Crystal  Symmetry  System  Functional  Remark  Maximum zone-center phonon frequency (no LO-TO splitting) [cm^-1]
Ge2NBr  -  sheet, on the lattice of Ge2NI  SevenNet-l3i5 (machine-learned potential)  without LO-TO splitting  512
BaGe$_2$O$_5$  P$\bar{1}$  -  rigid-ion Morse (force field)  without LO-TO splitting  887
GdN  Fm-3m  +1% biaxial strain in the (110) plane, other dimensions held  GGA-PBE  without LO-TO splitting  119
HfSnS$_4$  P$\bar{3}$m1  (0001)-plane biaxial strain: -1.2%  PBE+D3(BJ)  without LO-TO splitting  362
delta-WN  P$\bar{6}$m2  under uniaxial strain of +0.5% in the [1$\bar{1}$00] direction  GGA-PBEsol  without LO-TO splitting  484
TiHI  P6$_3$/mmc  -  GGA-PBEsol  without LO-TO splitting  2077
Na$_3$AlGeSe  Ima2  -  SevenNet-0+D3(BJ) (machine-learned potential)  without LO-TO splitting  352
LaBiAl2O6  P-3m1  -  SevenNet-0 (machine-learned potential)  without LO-TO splitting  824